DFT results

crystal	symmetry	system	method	result
O5Se2Zn	Pbcn	F atom occupying an O lattice site (FO), Wyckoff position 4c at (0, 0.43, 0.25)	DD-RSH-CAM	transition level above valence band (+1/0) 3.15 eV; transition level below conduction band (+1/0) 2.46 eV; transition level above valence band (0/-1) 3.57 eV; transition level below conduction band (0/-1) 2.05 eV
C16H14N4O6	P21/c	F atom occupying an O lattice site (FO), Wyckoff 4e, x = 0.17, y = 0.14, z = 0.02	r2SCAN+rVV10 with HSE06 band edges	transition level above valence band (+1/-1) 1.50 eV; transition level below conduction band (+1/-1) 1.12 eV